| formula | symmetry | case | functional | result |
|---|---|---|---|---|
| La3NO2Se | R3m, no. 160 | - | r²SCAN | volume 20.1 Å³ per atom |
| sodium hydrogen selenide | R3m, no. 160 | - | HSE | theoretical Eg^dir 3.54 eV |
| IrSiY | F-43m, no. 216 | - | r²SCAN | volume 20.6 Å³ per atom |
| ClGeI2Tl | Cm, no. 8 | - | r2SCAN+rVV10 | total magnetic moment per atom 0.00 μB per atom |
| Ge2HSi | R-3m, no. 166 | - | r2SCAN+rVV10 | volume 18.6 Å³ per atom |
| NbSbSi | P4/nmm, no. 129 | element: Sb | r2SCAN, harmonic | min. optical phonon freq. at Γ (DFT-r2SCAN, neg. if imag.) 109 cm^-1; highest Γ-point phonon frequency without LO-TO splitting (r2SCAN) 378 cm^-1; lowest wavenumber of the cell-doubling phonons calculated with r2SCAN (negative if imaginary) 71 cm^-1; r2SCAN most negative phonon frequency (0 if no imaginary modes) 0 cm^-1; highest frequency in the r²SCAN phonon dispersion 403 cm^-1; r²SCAN mean phonon frequency 221 cm^-1 |
| LaLi3Sb2 | P-3m1, no. 164 | - | G0W0 from r2SCAN | one-shot GW gap Eg to which the spectrum is adjusted 0.38 eV; theoretical G0W0 band gap 0.38 eV |
| CuPS | Pnma, no. 62 | - | HSE | theoretical Eg^dir 0.73 eV |